Q: What does HSE06 give for HfRhPdSn(110) in F4̄3m, cubic (4.6 Å thick film)?
A: The computed band-gap energy is 0.0 eV.